{"compound": "bcc Al", "method": "RPA@r2SCAN", "energy relative to the fcc structure [meV/atom]": 112.4}